First-principles data

[PBEsol+DMFT] NiAu2In (P4/mmm), on the lattice of PdAu2In: largest paramagnetic-state d-shell local moment at long times = 0.177 μB, largest unscreened (instantaneous) d-shell local moment = 0.986 μB, m*/m_band = 1.596
[PBEsol] tetragonal BeCN2 (I-4m2), -2% uniaxial strain along [001] (remark: without LO-TO splitting): top zone-centre optical mode = 2175 1/cm
[PET-OMAD-S (machine-learned potential)] Ga6Sb3SeS2 (C2/m): isotropic shear modulus μ (Hill approximation) = 16.21 GPa, Young's modulus E in the Hill approximation = 44.78 GPa, Γ-point frequency of the computational cell's topmost phonon branch = 176.3 1/cm, polycrystalline Poisson's ratio ν (Hill average) = 0.381, longitudinal sound velocity vl (polycrystalline) = 3.701 km s⁻¹, polycrystalline shear wave velocity = 1.621 km s⁻¹
[r²SCAN] tetragonal Ir2ZrCa (P4/mmm), -4.5% biaxial strain in the (001) plane, other dimensions held (remark: doubtful): average electron speed at the Fermi level = 7.746 10⁵ m/s